DFT results

r2SCAN+rVV10 run on tetragonal hafnium manganese phosphide HfMn₂P₂ (space group I4/mmm), (100) surface plane, slab thickness = 3.8 Å (remark: doubtful: it includes the strain energy of another functional's geometry) finished: surface energy per unit area = 1.36 J/m²
hybrid DFT (HSE06) run on HgAlSCl (space group P3m1), (11-20) surface, 9.1 Å film finished: surface energy per unit area = 0.15 J/m²